First-principles data

PBE predicts that PdCr2RuP4 in P-3m1 (-2.4% isotropic strain within the (0001) plane) has a lattice constant a of 3.265 Å, a unit cell dimension c of 11.76 Å, a crystal density of 6.660 g/cc, an average nearest-neighbor distance of 2.356 Å, a shortest bond length from P to its first coordination sphere of 2.316 Å and a longest P bond length in the first coordination shell of 2.721 Å.
PBEsol predicts that La2ScAlO6 in I4/m has an effective mass of electrons of 0.68 m_0.
HSE06@PBE predicts that CaCdS2O8 in Amm2 (ε_[100] = +2.4%, uniaxial) has a theoretical energy gap of 5.35 eV.
PBE gives Co4GeBi in P-6m2 a density of states N(E) averaged over approximately EF ± 0.2 eV of 1.178 states/eV per atom, a spin polarisation near the Fermi level of -30.78 % and a maximum spin magnetic moment on a single atom of 0.888 Bohr magnetons.
PBE gives W2MnGa12 in Cm a heat of formation of -0.02 eV per atom.
MACE-MPA-0 (machine-learned potential) gives BaSrZr2O6 in I-42m a min. optical phonon freq. at Γ (imag. as negative) of -61.24 cm-1.
LDA gives CoZnO2 in R-3m (R-3m starting geometry) a density of states N(E) averaged over approximately EF ± 0.2 eV of 0.663 states/eV per atom, an average band velocity magnitude at EF of 1.423 10⁵ m/s, a spin polarisation near the Fermi level of -96.96 % and a maximum spin magnetic moment on a single atom of 2.514 Bohr magnetons.
PBE gives rutile VO2 in P42/mnm a density of states N(E) averaged over approximately EF ± 0.2 eV of 0.512 states/eV per atom, a spin polarisation near the Fermi level of 96.54 %, a Hill-averaged shear modulus GH of 116.5 GPa, an aggregate Young's modulus Y (VRH) of 298.3 GPa, an elastic stiffness coefficient c11 of 301.1 GPa and an elastic stiffness coefficient c12 of 208.1 GPa.
PBEsol predicts that CuPt-ordered GaAlAs2 has a theoretical Eg (direct) of 0.606 eV.
PET-OMAD-S (machine-learned potential) predicts that Sr2OsH6 in Fm-3m has a mean atomic volume of 11.9 Å³/atom.
PBEsol gives cubic perovskite BiAlO3 (under 2 GPa pressure) (remark: without LO-TO splitting) an ω_max(Γ) of 718 cm-1.
PBE gives In8SeSTe6 in Cmm2 (ε_[001] = +2%, uniaxial) a lattice constant a of 7.111 Å, a b of 12.02 Å, a unit cell dimension c of 12.34 Å, a crystal density of 5.650 g/cc, an average nearest-neighbor distance of 2.931 Å and a shortest bond length from Te to its first coordination sphere of 2.850 Å.
LDA predicts that CsK2 in P6_3/mmc has a lattice constant a of 8.468 Å, a unit cell dimension c of 14.26 Å, a crystal density of 1.583 g/cc, an average nearest-neighbor distance of 4.463 Å, a shortest bond length from Cs to its first coordination sphere of 4.971 Å and a longest Cs bond length in the first coordination shell of 5.334 Å.
PW91 gives BaSrMgReO6 in F-43m a net magnetic moment μ of 0.10 μ_B/atom.
PBEsol predicts that ZnAl2GeO6 in I4/m has a crystal density of 4.479 g/cc, an average nearest-neighbor distance of 1.859 Å, a lattice constant a of 5.650 Å, a unit cell dimension c of 6.689 Å and an average of the 4 shortest interatomic distances from the Al site of 2.033 Å.
PBEsol gives orthorhombic BaTiO3 (+2% isotropic strain within the (001) plane) a min. optical phonon freq. at Γ (imag. as negative) of -201.6 cm-1, an average ε∞ of 6.059 and a n_avg (long-wavelength limit, mean over directions) of 2.462. When unstrained BaTiO3 (P4mm) is measured, the electronic permittivity is 5.76 (square of refractive index). When unstrained BaTiO3 (orthorhombic, Amm2) is measured, the refractive index is 2.395 (at 589 nm, least principal value).
PBEsol gives Na6BiSbO8 in P2 (-3% isotropic strain within the (100) plane) a longest O bond length in the first coordination shell of 2.443 Å and a strain perpendicular to the (100) plane of 1.546 %.
GFN1-xTB (tight binding) gives a two-dimensional crystal of WMoSe4 (biaxial in-plane strain ε = +1%) a min. optical phonon freq. at Γ (imag. as negative) of 86.71 cm-1.
PBE gives RbLuSbI in R3m (at 4 GPa) an effective mass of electrons of 0.56 m_0.
SevenNet-0 (machine-learned potential) gives Zn2SnGeO6 in R3 a heat of formation of -1.56 eV per atom.
r2SCAN gives BaSn5 in P6/mmm a density of states N(E) averaged over approximately EF ± 0.2 eV of 0.491 states/eV per atom.
Stillinger-Weber (force field) gives CdZn3S4 in P3m1 (ε_[0001] = +1.6%, uniaxial) a mean atomic volume of 21.1 Å³/atom.
r2SCAN gives NbMoS3Se in P3m1 (remark: doubtful: it includes the strain energy of another functional's geometry) a heat of formation of -0.99 eV per atom.
HSE06@PBE gives SnGe5N8 in I-4 a theoretical energy gap of 2.73 eV.
WC gives antiperovskite Co3GaN a density of states N(E) averaged over approximately EF ± 0.2 eV of 0.644 states/eV per atom, a spin polarisation near the Fermi level of -20.90 % and a maximum spin magnetic moment on a single atom of 0.812 Bohr magnetons.
LAK predicts that HfWO5 in Pmn2_1 (remark: doubtful) has a mh* (harmonic average over directions) of 2.409 m_0.
mBJ gives Bi3InSeTe5 in Cm a theoretical energy gap of 0.81 eV.
r²SCAN+rVV10 gives Cd5Se2Te3 in I-4m2 (under 4 GPa pressure) an effective mass of electrons of 0.10 m_0.
PBEsol gives MnFe2Co in Cmmm (+4.5% isotropic strain within the (100) plane) a longest Fe bond length in the first coordination shell of 2.460 Å and a strain perpendicular to the (100) plane of -4.380 %.
PBE gives PtNi3Ge2Si2 in Pm (ε_[010] = -1%, uniaxial) a density of states N(E) averaged over approximately EF ± 0.4 eV of 0.306 states/eV per atom.
GFN1-xTB (tight binding) predicts that W3MoS8 in Imm2 (ε_[100] = -2%, uniaxial) has a mh* (harmonic average over directions) of 0.774 m_0, an elastic strain energy of 4.132 meV/atom and a σ (uniaxial, tension positive) of -3.962 GPa.
PBEsol predicts that α-BiB3O6 in C2 has a mh* (harmonic average over directions) of 1.642 m_0.